At the r2SCAN level, Cs12K3Au4 (Im-3m, #229) shows a calculated band gap of 0.00 eV.
According to r2SCAN, the (001) face of YAgSb2 (P4/nmm, #129) has a work function of 4.82 eV.
According to r2SCAN, the (10-14) face of Sc2Zr3N4 (P-3m1, #164) has a surface energy of 1.63 J/m².
According to r2SCAN, TlCa2IrO6 (C2/m, #12) has a shear modulus of 38 GPa and a Young's modulus of 104 GPa.
At the r2SCAN, with independent particles level, TiW7 (P4/mmm, #123) shows a film's extinction coefficient k at 365 nm of 2.75 and a film's refractive index n at 365 nm of 3.17.
At the r2SCAN+rVV10 level, ordered GaSb0.5P0.5 (I-42d, #122) shows a net moment of 0.00 μB per atom.
According to r2SCAN+rVV10, MgZn2S3 (Imm2) has an energy of formation of -1.18 eV per atom.
According to anisotropic Eliashberg theory in r2SCAN, Nb2C (P-3m1, #164) has a superconducting temperature by anisotropic Eliashberg theory in r2SCAN, with any correction for spin-orbit coupling of 0.0 K.
At the r2SCAN level, FeGaAl (I4mm, #107) shows an energy of formation of -0.12 eV per atom.
At the r2SCAN+U level, KCuMg3V3O12 (C2/c, #15) shows a largest atomic moment of 0.67 μB, a magnetisation of 0.00 T and a lead of parallel spins over the best other order of -0.5 meV per magnetic atom.
According to r2SCAN, Cu4MnTe4 (C2/m, #12) (wavelength: 633, thickness: 10) has a mean absorption of a small sphere in water from 400 to 700 nm of 14.6 μm² per μm³, a mean absorption of a small sphere in water from 700 to 1350 nm of 13.7 μm² per μm³ and a mean ε2 of the transitions between bands from 800 to 2500 nm of 12.2.
According to HSE06, with r2SCAN's spin-orbit correction, LaGaTe2 (P21/m) has a calculated band gap in the photodiode of 1.45 eV.
According to MPB, on r2SCAN with the gap of HSE06, Sr3Y4O9 (R32, #155) has a shortest wavelength at which a waveguide's dispersion is anomalous of 651 nm.
At the r2SCAN level, Ca2Sc2Sn2O (I4/mmm, #139) shows a bulk modulus of 64 GPa.
At the Meep, on r2SCAN with the gap of HSE06 level, Ni2V2O7 (P2_1/c, #14) shows a wire-grid extinction ratio at 193 nm of 37.4 dB and a wire-grid transmittance at 193 nm of 24 %.
According to r2SCAN+rVV10 with independent particles and r2SCAN+rVV10's gap, ordered ZrSe1.5S1.5 (Pm, #6) (gap: own, wavelength: 589, thickness: 500) has a spread of the onset of absorption between polarisations of 0.38 eV, an absorption coefficient at 589 nm of 9.69 per μm, a limiting solar efficiency of a film 500 nm thick of 18.1 % and an electronic permittivity by independent particles of 9.07.
At the r2SCAN level, CuNi3O6 (Cmmm) shows a density of 6.13 g/cm³, an energy above competing phases of 37 meV/atom, a cohesive energy of 4.42 eV/atom and a states at Fermi level of 0.16 per eV per atom.
At the r2SCAN level, inverse spinel MgIn2O4 (Imma, #74) shows an electronic permittivity of 3.97.
At the HSE06 level, rhombohedral Lu6MoO12 shows a net moment of 0.00 μB per atom.
According to HSE06, LiBC (I4/mcm) has a net moment of 0.00 μB per atom.
According to HSE06, KBaLaWO6 (F-43m) has a calculated band gap of 3.98 eV.
At the r2SCAN level, Ho2Cr2C3 (C2/m, #12) (remark: 4f moments left out) shows a largest atomic moment of 0.75 μB, a magnetisation of 0.00 T, a size of the spin polarisation at Fermi level of 0.00 % and a lead of parallel spins over the best other order of -7 meV per magnetic atom.
According to r2SCAN, Zr2NiSi (Amm2) (remark: the magnetic order is undecided) has a largest atomic moment of 0.20 μB, a magnetisation of 0.13 T, a size of the spin polarisation at Fermi level of 7 % and a lead of parallel spins over the best other order of 2 meV per magnetic atom.
At the linear response in r2SCAN level, LaNbSi3 (I4mm) shows an electron-phonon coupling λ of 1.29.
At the Boltzmann equation in r2SCAN, with Be's mass set to 24.3 level, MgBe2As2 (P-3m1, #164) (temperature: 300, grain: 20, mass of: Be, mass: 24.3) shows a mean lattice thermal conductivity in grains of 20 nm at 300 K by the Boltzmann equation in r2SCAN, with one element's mass changed of 4.23 W/(m K).
At the HSE06 level, NaCl-type SnSe (remark: without spin-orbit coupling) shows a calculated band gap of 0.00 eV. Experiment gives SnSe (orthorhombic, Pnma) a band gap of 0.9 eV.
At the r2SCAN+U with the gap of HSE06, with independent particles level, Bi2NiO6 (P42/mnm) shows a film's extinction coefficient k at 248 nm of 1.05 and a film's refractive index n at 248 nm of 2.08.
At the TASK level, CuCdAlS3 (C222) shows a calculated excess of the least direct gap over the band gap in TASK of 0.00 eV.
According to r2SCAN, Sb5Se (Cm, #8) has a volume of 29.5 Å³ per atom.
According to r2SCAN+rVV10, the (01-18) face of GeI2 (R-3m, #166) has a surface energy of 0.22 J/m².
According to G0W0 with spin-orbit coupling, Bi6TeO12 (R-3) has a calculated band gap of 3.57 eV.
According to PBEsol, Cu2Ni3Se8 (C2/m) has a shear modulus of 25 GPa and a Young's modulus of 67 GPa.